{"compound": "La3Ce2ThP6 (lanthanum cerium thorium phosphide)", "space_group": "No. 12", "method": "r2SCAN+rVV10", "site-projected magnetic moment of Ce [μ_B]": 0.89}
{"compound": "CoNiPt14 intermetallic", "space_group": "No. 38", "method": "DFT-r2SCAN", "site-projected magnetic moment of Co [μ_B]": 2.36, "site-projected magnetic moment of Ni [μ_B]": 1.16}
{"compound": "Na3Bi2PuTe6", "space_group": "C2/m", "method": "r2SCAN+rVV10", "site-projected magnetic moment of Pu [μ_B]": 4.97}
{"compound": "K3EuSi2O7", "space_group": "No. 194", "method": "DFT-r2SCAN", "site-projected magnetic moment of Eu [μ_B]": 5.92}
{"compound": "CoNi5Rh4 intermetallic", "space_group": "No. 12", "method": "DFT-r2SCAN", "site-projected magnetic moment of Co [μ_B]": 2.21}
{"compound": "CsTcF6 (cesium technetium fluoride)", "space_group": "No. 166", "method": "DFT-r2SCAN", "site-projected magnetic moment of Tc [μ_B]": 1.09, "site-projected magnetic moment of F [μ_B]": 0.06}
{"compound": "WFe3 intermetallic", "space_group": "No. 225", "method": "DFT-r2SCAN", "site-projected magnetic moment of W [μ_B]": -0.45}
{"compound": "Y2Co3Ga intermetallic", "space_group": "No. 194", "method": "DFT-r2SCAN", "site-projected magnetic moment of Y [μ_B]": -0.23, "site-projected magnetic moment of Co [μ_B]": 1.76}
{"compound": "Rb2MnI2Cl4", "space_group": "No. 139", "method": "r2SCAN+U+rVV10", "site-projected magnetic moment of Mn [μ_B]": 3.61, "site-projected magnetic moment of I [μ_B]": -0.25, "site-projected magnetic moment of Cl [μ_B]": -0.06}
{"compound": "K2RhCl2F4", "space_group": "I4/mmm", "method": "DFT-r2SCAN", "site-projected magnetic moment of Rh [μ_B]": 0.60, "site-projected magnetic moment of F [μ_B]": 0.06}
{"compound": "C4H18Cl3GdN6O8", "space_group": "No. 15", "method": "r2SCAN+rVV10", "site-projected magnetic moment of Gd [μ_B]": 6.89}
{"compound": "CoRhPt6 intermetallic", "space_group": "No. 123", "method": "DFT-r2SCAN", "site-projected magnetic moment of Co [μ_B]": 2.29, "site-projected magnetic moment of Rh [μ_B]": 0.97}
{"compound": "RbCeCoS3 (rubidium cerium cobalt sulfide)", "space_group": "No. 63", "method": "r2SCAN+rVV10", "site-projected magnetic moment of Ce [μ_B]": -0.61, "site-projected magnetic moment of Co [μ_B]": 2.18}
{"compound": "Y5UN6 (yttrium uranium nitride)", "space_group": "No. 12", "method": "DFT-r2SCAN", "site-projected magnetic moment of U [μ_B]": 0.91}
{"compound": "LaZnNiFeO6", "space_group": "No. 8", "method": "r2SCAN+U", "site-projected magnetic moment of Ni [μ_B]": 1.44, "site-projected magnetic moment of Fe [μ_B]": 3.14}
{"compound": "CrH2P3O10", "space_group": "No. 14", "method": "r2SCAN+U", "site-projected magnetic moment of Cr [μ_B]": 2.42}